DFT results

Task: estimate the PBE+D3(BJ) result for triclinic SbI3Cl8 in P-1, No. 2.
Answer: calculated energy band gap 0.9 eV